Computed values

crystal, symmetry, theory, remark, "energy of mixing ΔE_mix (reference states: Cs₂LiAgBr₄ and Cs₂LiAgCl₄, both in space group P4mm) [meV atom⁻¹]"
Cs2LiAgBr3Cl, P4mm, vdW-DF-cx, doubtful: it includes the strain energy of another functional's geometry, 3.129